First-principles data

| Crystal | Space group | System | Functional | Ag-S distance (in the most stable configuration found) [Å] |
|---|---|---|---|---|
| Cu (copper) | Fm3̄m, No. 225 | substitutional Ag-S pair (both on Cu sites), periodic simulation cell of 108 sites | r²SCAN | 2.79 |